Calculated properties

HSE06 ΔSCF on r²SCAN+rVV10 geometries gives an N atom (in C8H24N4Ta; bonded to 2 C and Ta; one of 2 alike) of the adsorbed product of the step O-H* + Ta(NMe2)5 → O-Ta(NMe2)4* + HNMe2 on hydroxylated m-HfO2(001) slab with 7.6 bridge-bonded OH per nm² of surface (coverage 0.95 per nm²) (remark: not checked against measurements; the product may have lower forms) a nitrogen 1s core-level binding-energy shift relative to N bonded to 2 C and Ta in gaseous Ta[N(CH3)2]5, mean of 5 atoms of this kind of -0.08 eV. r²SCAN on r²SCAN+rVV10 geometries gives an O atom (in C9H17N2O3Zr; bonded to H and O; donating an H bond to O) of the adsorbed product of the step O-Zr(C5H5)(NMe2)2* + O3 → O-Zr(C5H5)(NMe2)(NMeCH2-OOOH)* (earlier: ZrCp(NMe2)3 binds at O-H and loses NMe2 as HNMe2) on (101) surface of α-cristobalite SiO2 with a single-silanol density of 4.9 nm⁻² (coverage 0.61 per nm²) (remark: the product may have lower forms; less sure, as electrons probably drifted into a level that the hole pulls down) a q_Bader(O) with the core hole (hole charge included) of -0.40 e and a ΔN_Bader of the adsorbate (core-hole state minus ground state, overestimates charge transfer) of 0.10.